Computed values

With HSE06, we obtain for C<sub>7</sub>H<sub>11</sub>NO<sub>4</sub> [P2<sub>1</sub>] a calculated band gap E<sub>g</sub> of 6.3 eV.

With r2SCAN+rVV10, we obtain for CaBaPI [R3m] a calculated band gap E<sub>g</sub> of 1.7 eV.

With r2SCAN+rVV10, we obtain for C<sub>6</sub>H<sub>4</sub>N<sub>2</sub>O<sub>7</sub> [P2<sub>1</sub>] a calculated band gap E<sub>g</sub> of 2.3 eV.

With HSE06, we obtain for C<sub>4</sub>H<sub>6</sub>HgN<sub>8</sub>S<sub>2</sub> [P2<sub>1</sub>/c] a calculated band gap E<sub>g</sub> of 3.7 eV.

With HSE06, we obtain for Cu<sub>2</sub>TeBr<sub>6</sub> [R-3] a calculated band gap E<sub>g</sub> of 2.2 eV.

With HSE06, we obtain for ZrPr<sub>3</sub>K<sub>3</sub>S<sub>8</sub> [R-3m] (remark: 4f levels left out) a calculated band gap E<sub>g</sub> of 2.7 eV.

With HSE06, we obtain for HfNaKBr<sub>6</sub> [P-31c] a calculated band gap E<sub>g</sub> of 4.6 eV.

With r2SCAN, we obtain for Ca<sub>4</sub>PNBr<sub>2</sub> [P2/m] a calculated band gap E<sub>g</sub> of 1.7 eV.

With HSE06, we obtain for TiCoLiSe<sub>3</sub> [P2<sub>1</sub>/m] a calculated band gap E<sub>g</sub> of 0.8 eV.

Calculations on BiPrK<sub>2</sub>S<sub>4</sub> [P2/m] with HSE06 (remark: 4f levels left out) yield a calculated band gap E<sub>g</sub> of 2.8 eV.

With HSE06, we obtain for SiTeSe [C2/m] a calculated band gap E<sub>g</sub> of 0.0 eV.

Calculations on Ga<sub>2</sub>Au<sub>3</sub>Y [C2/m] with r2SCAN yield a calculated band gap E<sub>g</sub> of 0.0 eV.